## NbB2 on Si(001)
r2SCAN with HSE06 band edges results
remark: this method failed its lab check
φBn: 0.42 eV
φBp: 0.70 eV